Task: estimate the r²SCAN result for an O atom (bonded to 1 Ga and 3 Zn; 2.68 Å from the defect) at interstitial H (charge +1; as a hydroxyl; nearest metals Zn at 2.4 Å, Zn at 2.5 Å, In at 2.7 Å, Ga at 2.7 Å and Zn at 2.8 Å) in amorphous InGaZnO4 (cooled at 3 K/ps) (remark: not checked against measurements; a learned potential made the glass; includes a lasting rearrangement of the glass; without the cell's charged background, about 0.2 eV higher per unit of positive charge; with the core hole its sign may differ).
Answer: initial-state O 1s binding energy relative to the average for oxygen in the defect-free film 0.23 eV and initial-state oxygen 1s core-electron binding energy minus that of the same atom without the defect -0.13 eV